Calculated properties

| Formula | Symmetry | Functional | V/N [Å^3/atom] |
|---|---|---|---|
| monoclinic F6LiNa2Ti | P21/c | r2SCAN+U | 11.4 |